Simulation summary

Crystal, Space group, Method, net magnetic moment μ [Bohr magnetons per atom]
In4Au3Sr2, P-62m, r2SCAN, 0.00